Simulation summary

[r2SCAN+rVV10 with HSE06 band edges] A-type sesquioxide-type La2O3(0001)–CuAu(101) interface: electron injection barrier = 2.68 eV
[r2SCAN meta-GGA] substitutional Sn on the Ge site at the NiGe(010)/Ge(001) interface, 1.55×10¹⁴ per cm² (remark: the Fermi level reaches a band edge; an idealized interface; this method failed its lab check): electron Schottky barrier height = 0.33 eV, valence-band Schottky barrier = 0.03 eV
[r2SCAN with HSE06 band edges] Ti2Pd3 on a ZnO(10-10) substrate (remark: this method failed its lab check): electron injection barrier = -0.21 eV, hole injection barrier = 2.71 eV
[r2SCAN with HSE06 band edges] Cr3Ge on a Cd2SeTe(001) substrate (remark: this method failed its lab check): electron injection barrier = 0.19 eV, hole injection barrier = 0.90 eV
[r2SCAN+rVV10 with HSE06 band edges] H-phase Ti2AlN(0001)/hexagonal BeO(10-10) interface (remark: this method failed a lab check: a barrier's change between two metals on one substrate): electron injection barrier = 4.47 eV, hole injection barrier = 5.13 eV
[r2SCAN+rVV10 with HSE06 band edges] Ir(001) on GaN(10−10) (wurtzite structure): electron injection barrier = 1.66 eV [experiment: Ir on GaN: Schottky barrier for electrons = 0.69 eV]
[r2SCAN with hybrid band edges] a-SiZrO4 on GaN (remark: a learned potential made the glass; this method failed a lab check: barrier for electrons): CBO (barrier for electrons) = 2.352 eV
[r2SCAN with HSE06 band edges] RhO2 on a CdS(0001) substrate (remark: this method failed its lab check): electron injection barrier = 0.67 eV, hole injection barrier = 1.49 eV
[r2SCAN with HSE06 band edges] CoSi on a Si(111) substrate, with segregated O (remark: this method failed its lab check): electron injection barrier = 0.59 eV, hole injection barrier = 0.53 eV
[r2SCAN+rVV10 with HSE06 band edges] rock salt-type NaF(001)–AgMg(110) interface: electron injection barrier = 2.46 eV
[r2SCAN with HSE06 band edges] TaRu on a ZnO(10-10) substrate (remark: this method failed its lab check): electron injection barrier = -0.31 eV, hole injection barrier = 2.81 eV
[r2SCAN with hybrid band edges] amorphous Si0.9Ta0.1O1.25N0.53 on 4H-SiC (remark: a learned potential made the glass; this method failed a lab check: barrier for electrons): CBO (barrier for electrons) = 2.23 eV
[r2SCAN with hybrid band edges] a-Ta0.7Y0.3O2.2 on Ge (remark: a learned potential made the glass; this method failed its lab check): CBO (barrier for electrons) = 1.886 eV, VBO (barrier for holes) = 3.35 eV
[r2SCAN+rVV10 with HSE06 band edges] Fm-3m Th(111) on P21/c Ba2TiO4(010) (remark: this method failed a lab check: a barrier's change between two metals on one substrate): electron injection barrier = 1.41 eV, hole injection barrier = 4.35 eV
[r2SCAN with HSE06 band edges] GdSi2 on a Si(110) substrate, with segregated H (remark: this method failed its lab check; 4f levels left out): electron injection barrier = 0.68 eV, hole injection barrier = 0.44 eV
[r2SCAN+rVV10 with HSE06 band edges] R-3m Sb(0001) on P4/nmm WO3(001) (remark: this method failed a lab check: a barrier's change between two metals on one substrate): electron injection barrier = -0.21 eV, hole injection barrier = 1.87 eV